{"compound": "Rh₃Cu", "space_group": "P4/mmm, #123", "method": "DFT (r2SCAN)", "basal-plane resistivity due to electron-phonon scattering at 300 K [μΩ cm]": 6.073, "c-axis resistivity due to electron-phonon scattering at 300 K [μΩ cm]": 7.636, "λ_e-ph": 0.227, "300 K electron mean free path [nm]": 10.50}
{"compound": "Au₃ZnAl₂", "space_group": "P4/mmm, #123", "system": "in the unit cell of Ni₃ZnAl₂", "method": "DFT (r2SCAN)", "remark": "doubtful", "basal-plane resistivity due to electron-phonon scattering at 300 K [μΩ cm]": 5.557, "c-axis resistivity due to electron-phonon scattering at 300 K [μΩ cm]": 6.734, "λ_e-ph": 0.377, "300 K electron mean free path [nm]": 22.70}
{"compound": "RhPt₃", "space_group": "P4/mmm, #123", "method": "DFT (r2SCAN)", "basal-plane resistivity due to electron-phonon scattering at 300 K [μΩ cm]": 11.75, "c-axis resistivity due to electron-phonon scattering at 300 K [μΩ cm]": 13.82, "λ_e-ph": 0.621, "300 K electron mean free path [nm]": 4.003}
{"compound": "TaNbN", "space_group": "P31m, #157", "method": "DFT (r2SCAN)", "basal-plane resistivity due to electron-phonon scattering at 300 K [μΩ cm]": 43.45, "c-axis resistivity due to electron-phonon scattering at 300 K [μΩ cm]": 24.09, "λ_e-ph": 0.441, "300 K electron mean free path [nm]": 5.135}
{"compound": "RhPt₂Zn₄", "space_group": "I4/mmm, #139", "method": "DFT (r2SCAN)", "basal-plane resistivity due to electron-phonon scattering at 300 K [μΩ cm]": 15.01, "c-axis resistivity due to electron-phonon scattering at 300 K [μΩ cm]": 5.550, "λ_e-ph": 0.277, "300 K electron mean free path [nm]": 15.92}
{"compound": "LaIrNi", "space_group": "P-6m2", "method": "DFT (r2SCAN)", "remark": "doubtful", "basal-plane resistivity due to electron-phonon scattering at 300 K [μΩ cm]": 54.11, "c-axis resistivity due to electron-phonon scattering at 300 K [μΩ cm]": 31.36, "λ_e-ph": 0.164, "300 K electron mean free path [nm]": 21.29}
{"compound": "LaPt₂Sn", "space_group": "R3̄m, #166", "method": "DFT (r2SCAN)", "basal-plane resistivity due to electron-phonon scattering at 300 K [μΩ cm]": 14.57, "c-axis resistivity due to electron-phonon scattering at 300 K [μΩ cm]": 55.30, "λ_e-ph": 0.544, "300 K electron mean free path [nm]": 7.397}
{"compound": "MgCuGa", "space_group": "P-62m", "system": "on the lattice of MgCuAl", "method": "DFT (r2SCAN)", "basal-plane resistivity due to electron-phonon scattering at 300 K [μΩ cm]": 15.91, "c-axis resistivity due to electron-phonon scattering at 300 K [μΩ cm]": 8.300, "λ_e-ph": 0.438, "300 K electron mean free path [nm]": 10.64}